Computed values

## Y8NiSn2 [C2/m]
r2SCAN meta-GGA results
magnetization M: 0.00 μB per atom

## monoclinic Li₃RhNp₂Se₆ [C2/m, monoclinic]
r2SCAN meta-GGA results
magnetization M: 0.67 μB per atom

## orthorhombic YFe [Cmcm, orthorhombic]
r2SCAN meta-GGA results
magnetization M: 0.00 μB per atom

## monoclinic Cu₂(SeO₃)₂·H₂O [P2₁/c, monoclinic]
r2SCAN+U results
magnetization M: 0.00 μB per atom

## monoclinic Ni₇Cu₃ [C2/m, monoclinic]
r2SCAN meta-GGA results
magnetization M: 0.40 μB per atom
expt.: Cu0.3Ni0.7 (alloy): saturation moment per atom 0.17 μB (150 K, 23.4 nm thick film, at 4.5 kOe, polarized neutron reflectometry)

## Y2MgNi4Ga3 [P-4m2]
r2SCAN meta-GGA results
magnetization M: 0.00 μB per atom

## rhombohedral Cr₆C₃N [R3, rhombohedral]
r2SCAN meta-GGA results
magnetization M: 0.30 μB per atom

## Ba3CdU2S9 [P-3m1]
r2SCAN+rVV10 results
magnetization M: 0.00 μB per atom

## La6SnGe2 [Immm]
r2SCAN meta-GGA results
magnetization M: 0.26 μB per atom

## monoclinic MoBr₃Cl [C2/m, monoclinic]
r2SCAN+U+rVV10 results
magnetization M: 0.40 μB per atom

## ZrCrZn11 [C2/m]
r2SCAN meta-GGA results
magnetization M: 0.00 μB per atom

## tetragonal W₂CoRh [P4/mmm, tetragonal]
r2SCAN meta-GGA results
magnetization M: 0.00 μB per atom

## orthorhombic Mg₂Co₂Ga [Immm, orthorhombic]
r2SCAN meta-GGA results
magnetization M: 0.00 μB per atom

## tetragonal Tl₂Ba₄Cu₂HgO₁₀ [I4/mmm, tetragonal]
r2SCAN+U results
magnetization M: 0.00 μB per atom

## rhombohedral Ba₃MgRhO₆ [R3̄c, rhombohedral]
r2SCAN meta-GGA results
magnetization M: 0.09 μB per atom

## rhombohedral Sc₃Ni₈Au [R3m, rhombohedral]
r2SCAN meta-GGA results
magnetization M: 0.06 μB per atom

## tetragonal Fe₃RhIr₁₂ [P4/mmm, tetragonal]
r2SCAN meta-GGA results
magnetization M: 0.00 μB per atom

## hexagonal CaZr₂Zn₆ [P6/mmm, hexagonal]
r2SCAN meta-GGA results
magnetization M: 0.00 μB per atom

## tetragonal Cs₂NiF₅ [P4/mmm, tetragonal]
r2SCAN+U results
magnetization M: 0.00 μB per atom

## triclinic K₂LiNp₃S₈ [P1, triclinic]
r2SCAN+rVV10 results
magnetization M: 0.57 μB per atom

## trigonal EuGeSbO₆ [P312, trigonal]
r2SCAN meta-GGA results
magnetization M: 0.67 μB per atom

## triclinic C₁₀H₁₆Br₂N₂Ni [P1̄, triclinic]
r2SCAN+rVV10 results
magnetization M: 0.00 μB per atom

## monoclinic TlPu₂F₈ [C2/m, monoclinic]
r2SCAN meta-GGA results
magnetization M: 0.82 μB per atom

## monoclinic Na₂Cu₂PaSe₄ [C2/m, monoclinic]
r2SCAN meta-GGA results
magnetization M: 0.00 μB per atom